DFT results

1. TiN (100), bare, tris(methylcyclopentadienyl)yttrium adsorbed on a full inhibitor layer of aniline (bound by aniline → C6H6N* + ½ H2; 4.5 per nm²), less one molecule per cell,, 1.78 nm² cell: r2SCAN+rVV10 (remark: not checked against measurements) molecular adsorption energy (negative if bound) -0.81 eV
2. OH-terminated amorphous HfO2 (6.7 OH nm⁻²), HfCl4 adsorbed on a full inhibitor layer of HCOOH (bound by HCOOH + OH* → CHO2* + H2O; 6.7 per nm²), 1.19 nm² cell, gas at 10 Pa: transition-state theory on rev-vdW-DF2//r2SCAN+rVV10 (remark: not checked against measurements; one patch of a glass that a learned potential made; with estimated vibrations) log10 of the equilibrium fractional coverage by the intact molecule, ignoring reactions (250 °C) -5.6